DFT results

* NbVO₃F in Cc: r²SCAN+U cell volume per atom 11.8 Å3/atom